DFT results

Formula	Symmetry	Case	Method	Remark	Result
CdGaSbTe(112̄0) slab	R3m, no. 160	-	band alignment (HSE06, as a correction to r2SCAN+rVV10)	-	limiting barrier from rutile TiO2 by HSE06 -3.25 eV; barrier for holes from rutile TiO2 by HSE06 -3.25 eV; barrier for electrons from rutile TiO2 by HSE06 at the most stable face 0.72 eV
scheelite-type silver pertechnetate(1 1 2) slab	-	-	band alignment (HSE06, as a correction to r2SCAN+rVV10)	about 0.4 eV less on a face of like energy	limiting barrier from rutile TiO2 by HSE06 -0.52 eV
MgZn2Te3	Cc	(010) surface	band alignment (HSE06, as a correction to r2SCAN+rVV10)	-	limiting barrier from rutile TiO2 by HSE06 -2.48 eV; barrier for holes from rutile TiO2 by HSE06 -2.48 eV; barrier for electrons from rutile TiO2 by HSE06 at the most stable face 1.83 eV
BaTe2O6	Cmcm	(110) surface	band alignment (HSE06, as a correction to r2SCAN+rVV10)	-	limiting barrier from rutile TiO2 by HSE06 -1.84 eV; barrier for holes from rutile TiO2 by HSE06 -1.84 eV; barrier for electrons from rutile TiO2 by HSE06 at the most stable face 1.95 eV
Ca₄Ta₆O₁₉(1 0 0) slab	I23, no. 197	-	band alignment (HSE06, as a correction to r2SCAN+rVV10)	about 1.0 eV less on a face of like energy	limiting barrier from rutile TiO2 by HSE06 0.28 eV; barrier for holes from rutile TiO2 by HSE06 0.28 eV
scheelite-type potassium pertechnetate(0 0 1) slab	-	-	band alignment (HSE06, as a correction to r2SCAN+rVV10)	about 1.1 eV less on a face of like energy	limiting barrier from rutile TiO2 by HSE06 0.38 eV; barrier for holes from rutile TiO2 by HSE06 0.38 eV